Simulation summary

[DFT-r2SCAN] a-InGaZnO4 (low density, 5.53 g/cc), Zn atom (bonded to 4 O; 3.63 Å from the defect) at an O vacancy holding one H (charge -1; as H on metal; the missing O was bonded to 1 Ga and 2 Zn; nearest metals Ga at 1.6 Å, Zn at 2.4 Å, Zn at 2.8 Å, Zn at 3.3 Å and Ga at 3.3 Å) (remark: not checked against measurements; a learned potential made the glass; metals trap two of the electrons, and in HSE06 such forms are almost never as stable as charge +1; without the cell's charged background, about 0.2 eV higher per unit of positive charge; with the core hole its sign may differ): Zn 1s binding energy shift in the initial-state approximation, relative to the Zn mean in the pristine film = 0.17 eV, ΔE_B(Zn 1s, initial state) with respect to the same site in the defect-free cell = -0.17 eV